## cyclo-CH(O)CHCHCHCHCH adsorbed on Ru(0001)
rev-vdW-DF2 results
remark: this method missed its lab check
formation energy (gas-phase references: H2O, CH4, H2): 4.63 eV